DFT results

| Compound | Space group | Case | measured | Theory | Remark | Result |
|---|---|---|---|---|---|---|
| Sn$_2$BiLiO$_6$ | R3 | - | - | PBEsol | - | formation enthalpy -1.59 eV/atom |
| TaK$_3$O$_8$ | I$\bar{4}$2m | biaxial ε$_∥$ = -0.8%, (001) plane | - | PET-OMAD-S (machine-learned potential) | - | average volume per atom 14.8 Å³ per atom |
| Li8PbO6 | R-3 | +1.6% uniaxial strain along [0001] | - | SevenNet-0+D3(BJ) (machine-learned potential) | - | elastic strain energy 0.876 meV/atom; stress along the uniaxial loading direction (positive for tension) 1.971 GPa |
| ordered Ta$_{0.5}$Nb$_{0.5}$WMo | Amm2 | biaxial ε$_∥$ = -1.6%, (100) plane | - | PBEsol | - | lattice parameter a 3.216 Å; cell length b 4.448 Å; cell length c 13.24 Å; ρ 14.61 g/cc; nearest-neighbor distance averaged over all atoms 2.702 Å; min. Mo–1NN distance 2.681 Å |
| wurtzite aluminum monophosphide | P6$_3$mc | - | AlP (F-43m): bulk modulus 95 GPa | r²SCAN | - | bulk modulus K 90 GPa |
| B₂CSiZn | Pmn2₁ | at a pressure of 4.5 GPa | - | PET-OMat-S (machine-learned potential) | doubtful: it relaxed to a cell whose proportions differ from the given one's by over 8% | average volume per atom 11.9 Å³ per atom |
| CoCuSbP | P3m1 | - | - | LDA | - | near-Fermi-level density of states (DOS, window half-width ≈ 0.2 eV) 0.514 states/eV per atom; avg. Fermi velocity v$_F$ 5.183 10⁵ m/s |
| BeKSb | P6$_3$mc | - | - | PBEsol | without LO-TO splitting | maximum zone-center phonon frequency (no LO-TO splitting) 498 cm^-1 |
| ordered AlAs$_{0.125}$P$_{0.375}$Sb$_{0.5}$ | R3m | [11$\bar{2}$0] axis strained by +3%, remaining dimensions unchanged | - | PBE | doubtful: it includes the strain energy of another functional's geometry | elastic strain energy -2.980 meV/atom |
| AgCu2Al2 | R3m | - | - | PBE | - | ρ × λ parallel to the c axis 11.42 10⁻¹⁶ Ω m² |
| NiCu3 | R-3m | - | - | PBE | - | total magnetic moment per atom 0.04 Bohr magnetons per atom |
| ordered In$_{0.5}$Al$_{0.25}$Ga$_{0.25}$N | Cm | biaxial ε$_∥$ = +0.5%, (100) plane | - | GFN1-xTB (tight binding) | - | average volume per atom 14.9 Å³ per atom |